{"compound": "α-cristobalite SiO2(101) with 4.9 single silanols per nm²", "system": "surface O atom (bonded to Si, and to Mg of the adsorbate; 0.3 Å below the adsorbate-free surface's top heavy atom) beside the adsorbed product of the step O-Mg(C5H5)* + O3 → O-Mg(C5H5O3)* (earlier: MgCp2 binds at O-H and loses Cp as CpH), coverage 0.61 per nm²", "method": "r2SCAN on r2SCAN+rVV10 geometries", "remark": "the product may have lower forms", "Bader charge on O in the ground state [e]": -1.60, "Bader charge on core-ionised O, counting the hole's positive charge [e]": -0.87}